Computed values

Q: What does r2SCAN give for the (011̄5) surface plane of Dy₄Cu₃Ga (R3̄m)?
A: The surface energy per unit area is 1.2 J m⁻².

Task: estimate the r2SCAN result for the (110) surface plane of Cu₂GeTeS₂ (Cmc2₁) (remark: may be polar).
Answer: surface energy per unit area 0.4 J m⁻²